Calculated properties

formula & symmetry & system & method & remark & substitutional energy [eV] \\
\hline
A15 V3Au & - & Co on the Au site, 1 of 8 replaced & PET-OMat-S (machine-learned potential) & - & -0.44 \\
MgIn2 & I4/mmm & Ag substituting for Mg, 1 in 9 & LDA & doubtful: it includes the strain energy of another functional's geometry & 0.22 \\
In7AlP4As4 & Cm & Sb on the P site (site 2 of 4), 1 of 12 replaced & HSE06 & doubtful: it includes the strain energy of another functional's geometry & 0.47 \\
Mo4InGeC2 & P-6m2 & Cl substituting for C, 1 in 8 & vdW-DF3-opt2 & doubtful: it includes the strain energy of another functional's geometry & 2.74 \\